PBEsol+D3(BJ) run on Cu2HgGeS2Te2 (space group C2) finished: enthalpy of formation = -0.19 eV per atom
WC run on Nb5C2N3 (space group P-6m2) finished: enthalpy of formation = -1.07 eV per atom
r²SCAN+D3(BJ) run on InSb3STe5 (space group Pm) finished: enthalpy of formation = -0.23 eV per atom
r2SCAN run on SrRh3Sn2 (space group P6mm) finished: enthalpy of formation = -0.60 eV per atom
r2SCAN run on Al5As3Se3 (space group Pmm2) finished: enthalpy of formation = -0.80 eV per atom
PET-OMAD-S+D3(BJ) (machine-learned potential) run on CdHgZn2Te4 (space group P3m1) finished: enthalpy of formation = -0.21 eV per atom
AM05 run on KLi2Sb (space group R-3m) finished: enthalpy of formation = -0.52 eV per atom
HSE06 run on In4Ga2N5As (space group P3m1) (remark: doubtful: it includes the strain energy of another functional's geometry) finished: enthalpy of formation = 0.07 eV per atom
SevenNet-l3i5 (machine-learned potential) run on CsRbLi2Se2 (space group P4mm) finished: enthalpy of formation = -1.20 eV per atom
r2SCAN run on Cs2CaI2Cl2 (space group I4/mmm) finished: enthalpy of formation = -2.17 eV per atom
LDA run on ScCo3Al4 (space group Im-3m) finished: enthalpy of formation = -0.28 eV per atom
MACE-MPA-0 (machine-learned potential) run on PtCu2Al3 (space group Cmmm) finished: enthalpy of formation = -0.46 eV per atom
BEEF-vdW run on Mn2Co3Al (space group Cmmm) finished: enthalpy of formation = -0.25 eV per atom
PBEsol run on TiNi6P4 (space group P-6m2) finished: enthalpy of formation = -0.69 eV per atom
r2SCAN run on Zr2Pt3Al (space group R-3m) finished: enthalpy of formation = -1.05 eV per atom
r2SCAN run on AuSbS (space group Pmn21) (remark: doubtful: it relaxed to a cell whose proportions differ from the given one's by over 8%) finished: enthalpy of formation = -0.14 eV per atom